pseudomorphic Cu/V(100); r2SCAN+rVV10; lattice misfit of the film to the substrate, relative to the film's own fcc (100) (positive = film under tensile strain) 18.2 %; pseudomorphic biaxial strain against a bcc (100) layer at unchanged atomic volume (positive if stretched) 5.3 %
one Na atom on a free-standing pristine PtSe2 monolayer with the octahedral 1T structure; RPBE on r2SCAN+rVV10 geometries (remark: not checked against measurements); through-sheet diffusion barrier from where the atom lands 3.76 eV